Calculated properties

## shandite Ni$_{3}$Pb$_{2}$S$_{2}$
r²SCAN results
shear modulus: 27 GPa
Young's modulus: 73 GPa

## tetragonal magnesium germanium phosphide in I$\bar{4}$2d
r²SCAN+rVV10 results
shear modulus: 34 GPa
Young's modulus: 89 GPa

## rhombohedral lithium calcium copper telluride Li$_{3}$CaCuTe$_{3}$ in R3m
r²SCAN+rVV10 results
shear modulus: 23 GPa
Young's modulus: 57 GPa

## CuFe2GeC2O4F12 in C2/m
r²SCAN+rVV10 results
shear modulus: 26 GPa
Young's modulus: 68 GPa

## trigonal sodium copper manganese selenide NaCuMnSe$_{2}$ in P3m1
r²SCAN results
shear modulus: 21 GPa
Young's modulus: 55 GPa

## hexagonal strontium iron silicide SrFeSi in P$\bar{6}$m2
r²SCAN results
shear modulus: 29 GPa
Young's modulus: 74 GPa

## cubic lithium titanium cobalt germanide LiTiCoGe in F$\bar{4}$3m
r²SCAN results
shear modulus: 99 GPa
Young's modulus: 243 GPa

## orthorhombic intermetallic Zr$_{2}$Re$_{2}$OsZn in Cmcm
r²SCAN results
shear modulus: 92 GPa
Young's modulus: 243 GPa

## Li4HfF8 in Pnma
r²SCAN results
shear modulus: 41 GPa
Young's modulus: 103 GPa

## Tl2HgCd3Te5 in Cm
r²SCAN+rVV10 results
shear modulus: 11 GPa
Young's modulus: 30 GPa

## Ti8C3N2 in C2/m
r²SCAN results
shear modulus: 117 GPa
Young's modulus: 288 GPa

## cubic lead nickel oxide PbNi$_{6}$O$_{8}$ in Fm$\bar{3}$m
r²SCAN+U results
shear modulus: 85 GPa
Young's modulus: 216 GPa

## RhPdCu2 in Fm-3m
r²SCAN results
shear modulus: 35 GPa
Young's modulus: 99 GPa

## tetragonal Pd$_{4}$Ag$_{2}$Hg$_{8}$Cd$_{4}$S$_{3}$ in P$\bar{4}$m2
r²SCAN+rVV10 results
shear modulus: 15.9 GPa
Young's modulus: 44.6 GPa

## chalcopyrite CuAlSe2 in I-42d
r²SCAN+rVV10 results
shear modulus: 31 GPa
Young's modulus: 82 GPa

## orthorhombic K$_{3}$Ta$_{2}$TcO$_{8}$F in Cmcm
r²SCAN results
shear modulus: 88 GPa
Young's modulus: 221 GPa

## hexagonal iron scandium rhodium oxide Fe$_{3}$ScRh$_{2}$O$_{9}$ in P6$_{3}$/mcm
r²SCAN+U results
shear modulus: 75 GPa
Young's modulus: 201 GPa

## Co2IrSb in I-4m2
r²SCAN results
shear modulus: 64 GPa
Young's modulus: 174 GPa

## Al2O3 in Cmc21
r²SCAN results
shear modulus: 48 GPa
Young's modulus: 123 GPa
lab value: Al2O3 (R-3c): shear modulus 162 GPa (isotropic average); Al2O3 (phase not stated): Young's modulus 400 GPa (platelets)

## BeV4O9 in P4/n
r²SCAN+U results
shear modulus: 69 GPa
Young's modulus: 176 GPa

## orthorhombic lead iron oxide Pb$_{2}$Fe$_{2}$O$_{5}$ in Pbcn
r²SCAN results
shear modulus: 11 GPa
Young's modulus: 24 GPa

## monoclinic intermetallic ScTiMn$_{3}$Fe in C2/m
r²SCAN results
shear modulus: 72 GPa
Young's modulus: 168 GPa

## tetragonal cesium barium uranium oxide Cs$_{2}$BaU$_{2}$O$_{7}$ in I4/mmm
r²SCAN+U results
shear modulus: 34 GPa
Young's modulus: 88 GPa

## monoclinic calcium iron niobium oxide Ca$_{2}$FeNbO$_{6}$ in P2$_{1}$/c
r²SCAN results
shear modulus: 91 GPa
Young's modulus: 233 GPa

## La2SnS in R-3m
r²SCAN+rVV10 results
shear modulus: 25 GPa
Young's modulus: 65 GPa

## orthorhombic (H$_{3}$O)FeO(AsF$_{6}$)$_{2}$ in Pnma
r²SCAN+U+rVV10 results
shear modulus: 18 GPa
Young's modulus: 44 GPa

## hexagonal scandium iron germanide ScFeGe in P$\bar{6}$2m
r²SCAN results
shear modulus: 74 GPa
Young's modulus: 181 GPa

## monoclinic titanium tungsten carbide Ti$_{2}$W$_{3}$C$_{3}$ in C2/m
r²SCAN results
shear modulus: 163 GPa
Young's modulus: 414 GPa

## rhombohedral tantalum niobium carbide TaNb$_{2}$C$_{3}$ in R3m
r²SCAN results
shear modulus: 214 GPa
Young's modulus: 525 GPa

## monoclinic Y$_{2}$Mn$_{3}$Ru$_{3}$Al$_{2}$B$_{2}$ in Cm
r²SCAN results
shear modulus: 61 GPa
Young's modulus: 155 GPa

## triclinic chromium vanadium oxide CrV$_{3}$O$_{6}$ in P1
r²SCAN+U results
shear modulus: 99 GPa
Young's modulus: 260 GPa

## monoclinic Cr$_{6}$Se$_{2}$S$_{7}$ in Cc
r²SCAN+rVV10 results
shear modulus: 52 GPa
Young's modulus: 131 GPa